First-principles data

We ran r2SCAN ΔSCF on a substitutional boron impurity at the silicon site next to an interstitial oxygen atom in β-silicon nitride (space group P63/m) (charge -1, atom: N with 1 O at 1.52 Å, 1 B at 1.65 Å and 2 Si at 1.79 to 1.87 Å, 1.5 Å from the defect) (remark: such values missed their lab check) and found that its nitrogen 1s core-electron binding energy minus its value at the same site in the defect-free lattice is 1.43 eV, its N 1s XPS chemical shift vs. the mean of all nitrogen sites in the defect-free crystal is 1.53 eV, its initial-state component of the nitrogen 1s XPS chemical shift, referenced to the same crystallographic site in the defect-free host is 1.61 eV and its final-state term of the N 1s CLS (referenced to the equivalent site in the defect-free bulk) is -0.18 eV.

We ran HSE06 ΔSCF on r2SCAN+rVV10 geometries on an N atom (in H6NSi2; bonded to 2 Si, and to Si of the surface) of reacted trisilylamine (split into H6NSi2 (on Si) and SiH3 (on O)) on dried amorphous SiO2, with strained, exposed Si and 1.4 free OH per nm² (coverage 0.69 per nm²) (remark: not checked against measurements; one small patch, and a learned potential made the glass; the surface is metastable, as it has a lower form; other products may be lower) and found that its shift in N 1s core ionisation energy relative to nitrogen attached to 3 Si in SiH3(NSi2H6) gas is -0.24 eV.

We ran HSE06 ΔSCF on r2SCAN+rVV10 geometries on an N atom (in C4H12NSi; bonded to 2 C and Si) of the adsorbed product of the step Si-H* + SiH2(NEt2)2 → Si-SiH2(NEt2)* + HNEt2 on Si(100)-(2×1), with one H on each dimer atom (coverage 0.85 per nm²) (remark: not checked against measurements; the product may have lower forms) and found that its core-level N 1s binding-energy shift (relative to N bonded to 2 C and Si in gaseous SiH2(NEt2)2) is -0.77 eV.

We ran r2SCAN ΔSCF on a substitutional selenium impurity at the nitrogen site in wurtzite aluminum nitride (space group P63mc) (charge +1, atom: N with 5 Al at 1.92 to 2.48 Å, 4.8 Å from the defect) (remark: such values missed their lab check) and found that its N 1s core-level shift relative to the perfect crystal is 0.71 eV, its initial-state component of the nitrogen 1s XPS chemical shift, referenced to the defect-free host is 0.83 eV and its final-state contribution to the N 1s core-level shift relative to the perfect crystal is -0.12 eV.

When an N atom (in C12H30HfN3; bonded to 2 C and Hf) of the adsorbed product of the step O-H* + Hf(NEt2)4 → O-Hf(NEt2)3* + HNEt2 on hydroxylated monoclinic HfO2(-111), with 2.3 terminal OH and 2.3 bridging OH per nm² (coverage 0.76 per nm²) is calculated with r2SCAN ΔSCF on r2SCAN+rVV10 geometries (remark: not checked against measurements; the product may have lower forms), the core-level N 1s binding-energy shift (relative to N bonded to 2 C and Hf in gaseous Hf(NEt2)4) is -0.07 eV, the initial-state part of the N 1s shift (relative to N bonded to 2 C and Hf in gaseous Hf(NEt2)4) is 0.72 eV and the final-state (screening) part of the N 1s shift (relative to N bonded to 2 C and Hf in gaseous Hf(NEt2)4) is -0.79 eV.

We ran HSE06 ΔSCF on r2SCAN geometries on Au on Ga's site in wurtzite GaN (space group P63mc) (charge -2, atom: N with 3 Ga at 1.87 Å and 1 Au at 2.31 Å, 2.3 Å from the defect) (remark: such values missed their lab check) and found that its N 1s core-level shift relative to the perfect crystal is -1.76 eV.

We ran PBEsol ΔSCF on r2SCAN+rVV10 geometries on an N atom (in F2N; bonded to 2 F, and to Ge of the surface) of reacted NF3 (split into F2N (on Ge) and F (on Ge)) on bare Ge(100), with buckled dimers (p(2×2)) (coverage 0.78 per nm²) (remark: not checked against measurements; other products may be lower; less sure, as electrons probably drifted into a level that the hole pulls down) and found that its shift in N 1s core ionisation energy relative to nitrogen attached to 3 F in NF3 gas is -7.96 eV.

When an N atom (bonded to 2 C and Si, and to Al of the surface; one of 2 alike) of intact adsorbed SiMe2(NMe2)2 on bare α-Al2O3(0001) (coverage 0.73 per nm²) is calculated with HSE06 ΔSCF on r2SCAN+rVV10 geometries (remark: not checked against measurements; at best metastable, as a reacted form is lower), the N 1s core-level shift with respect to N bound to 2 C and Si in gaseous bis(dimethylamino)dimethylsilane is 1.68 eV.